Crystal; Case; Method; Remark; 0/-1 CTL referenced to the VBM of amorphous InGa3Zn2O8 [eV]; Trap depth below the conduction band of amorphous InGa3Zn2O8, 0/-1 transition [eV]; 0/-1 CTL referenced to the VBM of amorphous HfO2 [eV]; Trap depth below the conduction band of amorphous HfO2, 0/-1 transition [eV]
O_i near the a-HfO2/a-InGa3Zn2O8 interface; charge-dependent bonding (0: 2 Hf + 1 O, -2: 5 Hf), 4.1 Å within a-HfO2 from interface 2; HSE; "one site in one model; a metastable level; its depth differs with its charge; this method missed its lab check"; 2.12; 0.74; 2.02; 3.53